crystal, symmetry, functional, remark, energy of mixing from FrBrCl and CsBrCl in the C2/m structure [meV/atom]
FrCsBr2Cl2, P-1, B3PW91, doubtful: it includes the strain energy of another functional's geometry, 0.002